Computed values

Mg4Rh3Pd in I4/mmm, #139 | r²SCAN | mean Bader charge (Mg): 1.58 e | mean Bader charge (Rh): -1.63 e | mean Bader charge (Pd): -1.45 e
K2NaLiTe2 in Ibam, #72 | r²SCAN+rVV10 | mean Bader charge (K): 0.78 e | mean Bader charge (Na): 0.80 e | mean Bader charge (Li): 0.88 e | mean Bader charge (Te): -1.62 e
FeAl in Imma, #74 | r²SCAN | mean Bader charge (Fe): -1.20 e | mean Bader charge (Al): 1.20 e
ScHf2Pd4Si4 in Immm, #71 | r²SCAN | mean Bader charge (Sc): 1.60 e | mean Bader charge (Hf): 1.70 e | mean Bader charge (Pd): -0.95 e | mean Bader charge (Si): -0.30 e
Ti7Sn3O20 in Cmmm, #65 | r²SCAN | mean Bader charge (Ti): 2.39 e | mean Bader charge (Sn): 2.62 e | mean Bader charge (O): -1.23 e
Zr4Ta2In3N3 in C2/c, #15 | r²SCAN | mean Bader charge (Zr): 1.49 e | mean Bader charge (Ta): 0.98 e | mean Bader charge (In): -0.73 e | mean Bader charge (N): -1.92 e
K2NiF6 in Fm-3m | r²SCAN+U | mean Bader charge (K): 0.91 e | mean Bader charge (Ni): 1.86 e | mean Bader charge (F): -0.61 e
V5Cr4Rh in P4/mmm, #123 | r²SCAN | mean Bader charge (V): 0.57 e | mean Bader charge (Cr): -0.41 e | mean Bader charge (Rh): -1.22 e